Computed values

a single Pb adatom on Al(111) | transition-state theory on r2SCAN+rVV10 (remark: this method missed its lab check on barriers; only a scale, as the barrier is under 3 kT) | adatom hop rate per path along the easy diffusion direction at 25 °C 2.6e+11 s⁻¹ | adatom hop rate per path along the easy diffusion direction at 100 °C 3.4e+11 s⁻¹ | adatom hop rate per path along the easy diffusion direction at 250 °C 4.5e+11 s⁻¹ | adatom hop rate per path along the easy diffusion direction at 400 °C 5.2e+11 s⁻¹
individual Sb atom on the (110) surface of Rh | transition-state theory on r2SCAN+rVV10 with PBEsol's prefactor (remark: this method missed its lab check on barriers; the slab's magnetism may be an artefact) | adatom hop rate per path along the easy diffusion direction at 25 °C 900 s⁻¹ | adatom hop rate per path along the easy diffusion direction at 100 °C 65000 s⁻¹ | adatom hop rate per path along the easy diffusion direction at 250 °C 8.7e+06 s⁻¹ | adatom hop rate per path along the easy diffusion direction at 400 °C 1.3e+08 s⁻¹
a single Y adatom on Ru(0001) | transition-state theory on r2SCAN+rVV10 (remark: this method missed its lab check on barriers; the program warned about an electronic state) | adatom hop rate per path along the easy diffusion direction at 25 °C 8.2e+08 s⁻¹ | adatom hop rate per path along the easy diffusion direction at 100 °C 3.9e+09 s⁻¹ | adatom hop rate per path along the easy diffusion direction at 250 °C 2.3e+10 s⁻¹ | adatom hop rate per path along the easy diffusion direction at 400 °C 6.1e+10 s⁻¹
single W adatom on monolayer h-BN under 3% of biaxial tension | transition-state theory on PBEsol (remark: the same calculation in r2SCAN+rVV10 missed its lab check on barriers; functionals disagree on its spin; the prefactor is assumed, and may be tenfold off; only a scale, as the barrier is under 3 kT) | adatom hop rate per path along the easy diffusion direction at 25 °C 1.2e+12 s⁻¹ | adatom hop rate per path along the easy diffusion direction at 100 °C 2e+12 s⁻¹ | adatom hop rate per path along the easy diffusion direction at 250 °C 4.2e+12 s⁻¹ | adatom hop rate per path along the easy diffusion direction at 400 °C 6.7e+12 s⁻¹
lone Mn atom adsorbed on Cu(111) with both in-plane lattice constants expanded by 3% | transition-state theory on PBEsol with r2SCAN+rVV10's prefactor (remark: not checked against measurements; only a scale, as the barrier is under 3 kT) | adatom hop rate per path along the easy diffusion direction at 25 °C 5e+11 s⁻¹ | adatom hop rate per path along the easy diffusion direction at 100 °C 6.3e+11 s⁻¹ | adatom hop rate per path along the easy diffusion direction at 250 °C 8.3e+11 s⁻¹ | adatom hop rate per path along the easy diffusion direction at 400 °C 9.6e+11 s⁻¹
a single W adatom on Mo(110) with Pb in a quarter of its top layer | transition-state theory on PBEsol with r2SCAN+rVV10's prefactor (remark: not checked against measurements; the adatom is metastable, as it's lower once it enters or rearranges the surface; the added element's arrangement is assumed) | adatom hop rate per path along the easy diffusion direction at 25 °C 1.6e-20 s⁻¹ | adatom hop rate per path along the easy diffusion direction at 100 °C 4.9e-14 s⁻¹ | adatom hop rate per path along the easy diffusion direction at 250 °C 1.2e-06 s⁻¹ | adatom hop rate per path along the easy diffusion direction at 400 °C 0.015 s⁻¹